Computed values

Calculations on Zn2Mo3O8 [P63mc] with r2SCAN+U yield a density of 6.35 g/cm³ and an energy above competing phases of 94 meV/atom.
Calculations on SrBeBiH [P3m1, #156] with r2SCAN+rVV10 yield a density of 6.39 g/cm³, an energy above competing phases of -14 meV/atom and a cohesive energy of 3.29 eV/atom.
Calculations on MgCdIn [I4_1/amd, #141] with DFT-r2SCAN yield a density of 6.24 g/cm³, a cohesive energy of 1.81 eV/atom and a states at Fermi level of 0.333 per eV per atom.
Calculations on EuOsB4 [Cmmm, #65] with DFT-r2SCAN yield a density of 10.15 g/cm³, an energy above competing phases of 56 meV/atom, a cohesive energy of 6.29 eV/atom and a states at Fermi level of 0.39 per eV per atom.
With r2SCAN+rVV10, we obtain for Tl2Ag2SnTe4 [C222] a density of 7.14 g/cm³, an energy above competing phases of 100 meV/atom and a cohesive energy of 2.87 eV/atom.
With DFT-r2SCAN, we obtain for WRu2B5 [P-6m2, #187] a density of 9.70 g/cm³, an energy above competing phases of 40 meV/atom, a cohesive energy of 6.76 eV/atom and a states at Fermi level of 0.31 per eV per atom.
With r2SCAN+rVV10, we obtain for PbReO4Cl [Cm, #8] a density of 6.67 g/cm³, an energy above competing phases of 44 meV/atom and a cohesive energy of 5.06 eV/atom.
Calculations on Ga2GeS5 [Imm2, #44] with DFT-r2SCAN yield a density of 3.43 g/cm³ and an energy above competing phases of 16 meV/atom.
With r2SCAN+rVV10, we obtain for TlOBr [R-3m, #166] a density of 8.14 g/cm³, an energy above competing phases of 25 meV/atom and a cohesive energy of 2.93 eV/atom.
With DFT-r2SCAN, we obtain for KCa2YO4 [Fmm2] a density of 3.83 g/cm³ and a cohesive energy of 5.53 eV/atom.
Calculations on Ag3HgVO4 [P1] with DFT-r2SCAN yield a density of 7.67 g/cm³, an energy above competing phases of -42 meV/atom and a cohesive energy of 3.97 eV/atom.
With DFT-r2SCAN, we obtain for AuGa [Pnma, #62] a density of 12.48 g/cm³, an energy above competing phases of -19 meV/atom, a cohesive energy of 3.35 eV/atom and a states at Fermi level of 0.24 per eV per atom.
Calculations on CsSbSe2 [Cm, #8] with DFT-r2SCAN yield a density of 4.36 g/cm³, an energy above competing phases of 78 meV/atom and a cohesive energy of 2.84 eV/atom. Experiment gives CsSbSe2 (P21/c) a density of 4.92 g/cm³ (direct density measurement).
With DFT-PBE, we obtain for HfIr2 [P6_3/mmc, #194] a density of 18.50 g/cm³, an energy above competing phases of 153 meV/atom, a cohesive energy of 7.70 eV/atom and a states at Fermi level of 1.38 per eV per atom.
Calculations on NiHfS2 [R3m, #160] with r2SCAN+rVV10 yield a density of 7.08 g/cm³, an energy above competing phases of 151 meV/atom and a cohesive energy of 5.64 eV/atom.
Calculations on Li2NiGa [F-43m, #216] with DFT-r2SCAN yield a density of 4.77 g/cm³, an energy above competing phases of 16 meV/atom, a cohesive energy of 2.92 eV/atom and a states at Fermi level of 0.43 per eV per atom.
Calculations on Y2(CO3)2(SO4) [C2/c, #15] with DFT-r2SCAN yield a density of 3.65 g/cm³, an energy above competing phases of 35 meV/atom and a cohesive energy of 6.01 eV/atom.
Calculations on SbPSO7 [P1] with DFT-r2SCAN yield a density of 3.43 g/cm³ and a cohesive energy of 4.57 eV/atom.
With DFT-r2SCAN, we obtain for silver aluminum sulfide (AgAlS2) [R-3m, #166] a density of 4.20 g/cm³ and a cohesive energy of 3.95 eV/atom. When AgAlS2 (chalcopyrite, I-42d) is measured, the density is 3.94 g/cm³.
Calculations on ThSnTe [P4/nmm, #129] with r2SCAN+rVV10 yield a density of 8.96 g/cm³, an energy above competing phases of -125 meV/atom, a cohesive energy of 5.26 eV/atom and a states at Fermi level of 0.21 per eV per atom.
Calculations on germanium tetrabromide (GeBr4) [I-43m, #217] with r2SCAN+rVV10 yield a density of 3.32 g/cm³, an energy above competing phases of 39 meV/atom and a cohesive energy of 2.63 eV/atom.
Calculations on LaNi2RuB2 [Cccm, #66] with DFT-r2SCAN yield a density of 8.58 g/cm³, an energy above competing phases of 54 meV/atom, a cohesive energy of 5.77 eV/atom and a states at Fermi level of 0.23 per eV per atom.
With r2SCAN+U, we obtain for CsNi2CoO6 [P-31m, #162] a density of 4.71 g/cm³ and an energy above competing phases of -39 meV/atom.
Calculations on Pt2CuAg [R-3m] with DFT-r2SCAN yield a density of 15.73 g/cm³, an energy above competing phases of 2 meV/atom, a cohesive energy of 4.66 eV/atom and a states at Fermi level of 0.38 per eV per atom.
Calculations on CrSi2-type HfSn2 with DFT-r2SCAN yield a density of 10.34 g/cm³, an energy above competing phases of -2 meV/atom, a cohesive energy of 4.56 eV/atom and a states at Fermi level of 0.38 per eV per atom.
Calculations on Heusler LiAg2In with DFT-r2SCAN yield a density of 7.90 g/cm³, a cohesive energy of 2.65 eV/atom and a states at Fermi level of 0.27 per eV per atom.
With DFT-r2SCAN, we obtain for Sc4Fe7Ge6 [Im-3m, #229] a density of 6.65 g/cm³, an energy above competing phases of 110 meV/atom, a cohesive energy of 4.59 eV/atom and a states at Fermi level of 0.60 per eV per atom.
Calculations on sodium dithiophosphate (Na3PO2S2) [Fmm2, #42] with r2SCAN+rVV10 yield a density of 2.30 g/cm³, an energy above competing phases of 50 meV/atom and a cohesive energy of 4.05 eV/atom.
Calculations on YCd2Sn [P4/mmm] with DFT-r2SCAN yield a density of 7.55 g/cm³, an energy above competing phases of -9 meV/atom, a cohesive energy of 2.84 eV/atom and a states at Fermi level of 0.30 per eV per atom.
Calculations on Li5Cu3Co2O10 [C2/m, #12] with r2SCAN+U yield a density of 4.75 g/cm³ and an energy above competing phases of 59 meV/atom.
With DFT-r2SCAN, we obtain for CaIn8 [Fmmm, #69] a density of 6.69 g/cm³, a cohesive energy of 2.53 eV/atom and a states at Fermi level of 0.42 per eV per atom.
Calculations on ordered Na0.5Li0.5VO3 [C2/c, #15] with r2SCAN+rVV10 yield a density of 3.10 g/cm³, an energy above competing phases of 1 meV/atom and a cohesive energy of 5.51 eV/atom.